Simulation summary

r2SCAN run on Na2N2F [C2/m] finished: optical reflectivity at a wavelength of 589 nm = 84.07 %, real refractive index (589 nm) = 0.065, extinction coefficient k at 589 nm = 0.700, real refractive index (193 nm) = 1.656, extinction coefficient k at 193 nm = 0.079
r2SCAN run on Ir₈Te₅S₇ [P1, No. 1], (001) biaxial strain, ε = +2.4% finished: optical reflectivity at a wavelength of 589 nm = 48.47 %, real refractive index (589 nm) = 4.149, extinction coefficient k at 589 nm = 2.387, real refractive index (193 nm) = 1.760, extinction coefficient k at 193 nm = 2.106